Computed values

formula; symmetry; case; functional; remark; change in relaxed work of separation per O atom (bulk-to-surface segregation energy, negative if embrittling) [eV]; relative change in relaxed cleavage energy compared with the pristine crystal [%]; relaxed W_sep (total for the two surfaces) [J/m2]
Cu; Fm-3m; cleavage fracture along a (100) sheet of O_i defects, O areal density 3.92 nm⁻², i.e. 1 per 4 in-plane primitive cells, uncharged cell, interlayer spacing 1.79 Å at the cut; PBEsol on rescaled r²SCAN geometries; not checked against measurements; -2.49; -43.1; 2.07
MoSi2; I4/mmm; cleavage through a sheet of interstitial O in the (001) plane, C11b structure, 2.44 O per nm² or 1 per 4 primitive cells of the plane, neutral cell, cut between atomic planes 1.33 Å apart, with Si outermost on both sides; PBEsol on rescaled r²SCAN geometries; not checked against measurements; -3.91; -29.1; 3.74